Calculated properties

When InGa2BP4 [P-4m2] is calculated with HSE06 hybrid DFT, the theoretical Eg (direct) is 1.231 eV.